Calculated properties

Crystal  Space group  Method  Highest zone-center phonon frequency of the computed cell [cm⁻¹]
K2NaVO8  I-42m  r2SCAN+D3(BJ)  956.4